When trigonal CaOsRuO6 [P312] is calculated with TASK (remark: doubtful), the effective mass of electrons is 3.93 m0.
We ran SCAN on KTaF6 [Fm-3m] (remark: doubtful) and found that its effective mass of electrons is 7.61 m0.
When monoclinic InGa4Sb2P3 [Cm] is calculated with GGA-PBEsol, the effective mass of electrons is 0.05 m0.
When NaK2I3 [P-3m1] is calculated with vdW-DF2, the effective mass of electrons is 0.31 m0.
We ran BEEF-vdW on rhombohedral Cd6ZnTe7 [R3m] and found that its effective mass of electrons is 0.07 m0.
When orthorhombic K3NaAg2Te3 [Amm2] is calculated with r²SCAN, the effective mass of electrons is 0.12 m0.
We ran GGA-PBEsol on monoclinic SrZnSeO5 [C2/c] and found that its effective mass of electrons is 0.34 m0.
When GeBiF5 [C2/c] is calculated with TASK, the effective mass of electrons is 0.62 m0.